First-principles data

Se1 Te1 W1, 2D sheet / rSCAN / calculated band gap: 1.56 eV
Ge1 Ni1 Pt1 Si1 [#4], 2 + 2 superlattice / PET-OMat-S (machine-learned potential) / E$_{form}$: -0.45 eV atom⁻¹
GeC3 [P-4m2] / DFT (PBEsol) / E$_{form}$: 0.83 eV atom⁻¹
Ru2GeSi [P21] / MACE-MPA-0 (machine-learned potential) / E$_{form}$: -0.47 eV atom⁻¹
Ba1 Cl4 Sr1 [#59], 2 + 2 superlattice / DFT (PBE) / mean atomic volume: 31.2 Å³/atom
S2 Zr1, 2D sheet, two layers, turned 180°, S over a deeper S / r2SCAN meta-GGA / ionisation energy: 6.67 eV
Ge2Sb2S5, sheet, two layers, parallel, S over Sb / r2SCAN+rVV10 / unit-cell parameter a: 3.845 Å / nearest-neighbor distance averaged over all atoms: 2.668 Å / thickness between the outermost atoms: 28.37 Å / center-to-center interlayer distance: 15.68 Å
Hf1 O4 Zr1 [#119], 1 + 1 superlattice / DFT (PBE) / ε(0): 15.0; vs lab value: Hf0.5Zr0.5O2 (alloy, Pca21): static permittivity = 36 (10 nm film, 1 kHz, zero bias, oxygen-rich (10 s ozone dose), ferroelectric, small-signal capacitance)
LuAuSn [P63mc] / rev-vdW-DF2 / E$_{form}$: -0.75 eV atom⁻¹
Cd1 Mn1 S2 [#156] / AM05 / calculated band gap: 0.53 eV; vs lab value: Mn0.5Cd0.5S (alloy): optical gap = 2.24 eV (powder, direct-gap plot, (αhν)^2, diffuse reflectance Tauc plot)
Bi2 Ge1 Se1 Te3, 2D sheet, two layers, parallel, Te over Bi / DFT (PBEsol) (remark: doubtful) / workfunction: 4.21 eV
PbHgTe2, sheet / DFT-LDA / EA: 4.99 eV
C6 Ge1 Hf1 Si4 [#156], 1 + 1 superlattice / HSE06 hybrid DFT / calculated band gap: 1.44 eV
Co1 Hf1 P1 Zr1 [#6], 1 + 1 superlattice / MACE-MPA-0 (machine-learned potential) / incompressibility: 139 GPa
Fe3 Ge1 Mn3 Sn1 [#187], 1 + 1 superlattice / DFT (PBEsol) / mean atomic volume: 12.3 Å³/atom
Sb1 Sc1 Se2 Te1, 2D sheet / MACE-MPA-0+D3(BJ) (machine-learned potential) / E$_{form}$: -0.74 eV atom⁻¹
BaSrTaSnO6 [P4mm], 1 + 1 superlattice / MACE-MPA-0 (machine-learned potential) / mean atomic volume: 14.6 Å³/atom
C3 Ge1 Si2 [#186] / DFT (PBEsol) / mean atomic volume: 10.9 Å³/atom
SrTl2 [P63/mmc] / DFT-LDA / density of states within about 0.4 eV of the Fermi energy: 0.298 states/eV per atom
In1 Se1, 2D sheet, two layers, turned 180°, Se over In / r2SCAN+rVV10 / EA: 4.42 eV
C2 Hf1 Mo1 N2 Zr2 [#6], 2 + 2 superlattice / r2SCAN meta-GGA / mean atomic volume: 12.4 Å³/atom
Ta2W2GeSi7 [Pm], 2 + 2 superlattice / SevenNet-l3i5 (machine-learned potential) / mean atomic volume: 14.3 Å³/atom
Ge1 O4 Pb1 Zn2 [#99], 2 + 2 superlattice / rev-vdW-DF2 / reciprocal of the direction-averaged inverse hole effective mass: 0.859 m0
TaNbAsP [Imm2], 3 + 3 superlattice / DFT (PBEsol) / density of states within about 0.4 eV of the Fermi energy: 0.237 states/eV per atom